DFT results

formula & symmetry & system & method & remark & surface energy σ [J m-2] \\
\hline
Zn$_{2}$Te$_{3}$O$_{8}$(001) surface & C2/c & film 11.5 angstroms in thickness & SCAN & doubtful: it includes the strain energy of another functional's geometry & 0.4 \\